Calculated properties

[r2SCAN] Ga3Mg2Y (P-3m1, no. 164): ε2^inter(3 eV) = 14, ε2^inter(5 eV) = 4.2